Compound	Space group	Theory	Bulk modulus [GPa]
ZnSiSe3	Cm	r2SCAN+rVV10	39
SrSnSe2	R-3m	r2SCAN+rVV10	51
MoTc4Si3	Cmcm	r2SCAN	273
Be3SiAs2Te2	P-4m2	r2SCAN	71
Pd4Au6Po4Te7	C2/m	r2SCAN+rVV10	88
Zn2AsN3	Imm2	r2SCAN	167
ScZr4C4O	R3m	r2SCAN	206
RaGeO3	P63/mmc	r2SCAN	90
K2Fe(SeO3)2	R-3m	r2SCAN+U	58
InSnAsSe	P3m1	r2SCAN+rVV10	27
Sr(NH3)2Te	C2/c	r2SCAN+rVV10	19
Mg2ZnF6	P42/mnm	r2SCAN	109